Computed values

La4SbAs2P in P2/m by r²SCAN+rVV10 -> ΔH_f -1.72 eV/atom